HSE gives S on N's site next to Ti on Al's site in wurtzite AlN in P63mc (charge +1, spin 1/2, about Cs symmetry, nucleus: Ti with 4 N at 1.91 to 2.38 Å and 1 S at 2.36 Å, part of the defect and with the most spin) (remark: transition-metal guests' couplings missed their lab check; much of the isotropic part may be the PAW potential's error; the orbital term is left out, and may be large) an isotropic ⁴⁷Ti hyperfine coupling a of 38.5 MHz.

HSE gives Bi on Ti's site in anatase TiO2 in I41/amd (charge 0, spin 1/2, about D2d symmetry, nucleus: Ti with 6 O at 1.88 to 1.99 Å, 6.19 Å from the atom with the most spin, mean of 4 alike) (remark: this charge is never the stable one) an isotropic ⁴⁷Ti hyperfine coupling a of -1.82 MHz, an axial ⁴⁷Ti hyperfine coupling b (A∥ = a + 2b) of -0.18 MHz, a quadrupole coupling eQVzz/h of ⁴⁷Ti of -10.5 MHz, a field-gradient asymmetry η of 0.41, a net spin on the atom (in its Voronoi cell) of 0.002 electrons and a net p spin on the atom (in its PAW sphere) of 0.001 electrons.

r²SCAN on HSE06 geometries gives Pt_Ti in tetragonal SrTiO3 in #140 (charge -1, spin 1/2, about C1 symmetry, nucleus: Ti with 6 O at 1.79 to 2.03 Å, 3.93 Å from the atom with the most spin) (remark: hardly checked against measurements for such a metal; some of the distortion may be the host's own; in a test radical the isotropic part was over 25% off the all-electron value) an isotropic ⁴⁷Ti hyperfine coupling a of -10.3 MHz and an axial ⁴⁷Ti hyperfine coupling b (A∥ = a + 2b) of -1.90 MHz.

HSE predicts that Mg_Si-Ti_Si in 4H-SiC in #186 (4H polytype, charge 0, spin 1, on the quasi-cubic site of Si and the quasi-cubic site of Si, about C1 symmetry, nucleus: Ti with 4 C at 1.91 to 2.03 Å, part of the defect, 4.98 Å from the atom with the most spin) (remark: transition-metal guests' couplings missed their lab check; the ground state is unsure; much of the isotropic part may be the PAW potential's error; the orbital term is left out, and may be large) has an isotropic ⁴⁷Ti hyperfine coupling a of 0.56 MHz.

r²SCAN on HSE06 geometries predicts that Al_Si-Ti_Si in β-Si3N4 in #176 (charge 0, spin 1/2, about C1 symmetry, nucleus: Ti with 4 N at 1.83 to 1.89 Å, part of the defect, 4.48 Å from the atom with the most spin) (remark: transition-metal guests' couplings missed their lab check; in a test radical the isotropic part was over 25% off the all-electron value) has an isotropic ⁴⁷Ti hyperfine coupling a of 0.18 MHz and an axial ⁴⁷Ti hyperfine coupling b (A∥ = a + 2b) of -0.03 MHz.

r²SCAN on HSE06 geometries gives In on Hf's site next to Ti on Hf's site in monoclinic HfO2 in P21/c (charge 0, spin 1/2, about C1 symmetry, nucleus: Ti with 7 O at 1.89 to 2.27 Å, part of the defect, 2.05 Å from the atom with the most spin) (remark: transition-metal guests' couplings missed their lab check; a lower, rearranged state exists; much of the isotropic part may be the PAW potential's error; the orbital term is left out, and may be large; in a test radical the isotropic part was over 25% off the all-electron value) an isotropic ⁴⁷Ti hyperfine coupling a of 5.53 MHz.

HSE predicts that Si_Zr-Ti_Zr in monoclinic ZrO2 (charge -1, spin 1/2, about C1 symmetry, nucleus: Ti with 7 O at 2.01 to 2.37 Å and 1 Si at 2.84 Å, part of the defect and with the most spin) (remark: transition-metal guests' couplings missed their lab check; much of the isotropic part may be the PAW potential's error; the orbital term is left out, and may be large) has an isotropic ⁴⁷Ti hyperfine coupling a of 45.2 MHz.

r²SCAN on HSE06 geometries predicts that Si_Ga-Ti_Ga in beta-Ga2O3 (charge +1, spin 1/2, on the Ga site with 4 O at a mean 1.84 Å and the Ga site with 6 O at a mean 2.00 Å, about Cs symmetry, nucleus: Ti with 6 O at 1.96 to 2.14 Å, part of the defect and with the most spin) (remark: transition-metal guests' couplings missed their lab check; much of the isotropic part may be the PAW potential's error; the orbital term is left out, and may be large; in a test radical the isotropic part was over 25% off the all-electron value) has an isotropic ⁴⁷Ti hyperfine coupling a of 18.6 MHz.